DFT results

1. TiAu2Sn [No. 123], neutral point defect v_Sn, supercell size: 32 atoms: HSE06 mean density of states in a window of roughly ±0.4 eV centred on EF 0.610 states/eV per atom
2. Ca4MgAg [No. 123]: optB88-vdW mean density of states in a window of roughly ±0.4 eV centred on EF 0.920 states/eV per atom